| Formula | Symmetry | Functional | Result |
|---|---|---|---|
| HgBF4 | No. 12 | r2SCAN+rVV10 | B–F nearest-neighbor distance 1.38 angstrom; Hg–F nearest-neighbor distance 2.27 angstrom |
| Ca2MgRhO6 | No. 12 | r2SCAN | Rh–O nearest-neighbor distance 1.92 angstrom; Mg–O nearest-neighbor distance 2.02 angstrom; Ca–O nearest-neighbor distance 2.31 angstrom |
| Mg9Si5 | R-3c | r2SCAN | distance between nearest silicon atoms 2.45 angstrom; Mg–Si nearest-neighbor distance 2.66 angstrom |
| LaAgIn6 | P4/mmm | r2SCAN | distance between nearest indium atoms 2.69 angstrom; Ag–In nearest-neighbor distance 2.88 angstrom; La–In nearest-neighbor distance 3.75 angstrom |
| GaMo4Se8 | No. 44 | r2SCAN | Ga–Se nearest-neighbor distance 2.42 angstrom; Mo–Se nearest-neighbor distance 2.45 angstrom |
| Cs4NpCl7 | C2/m | r2SCAN+rVV10 | Np–Cl nearest-neighbor distance 2.69 angstrom; Cs–Cl nearest-neighbor distance 3.33 angstrom |
| Ta4Fe3 | No. 191 | r2SCAN | distance between nearest iron atoms 2.44 angstrom; distance between nearest tantalum atoms 2.52 angstrom |
| K3Sr2AmO6 | No. 12 | r2SCAN | Am–O nearest-neighbor distance 2.17 angstrom; Sr–O nearest-neighbor distance 2.53 angstrom; K–O nearest-neighbor distance 2.72 angstrom |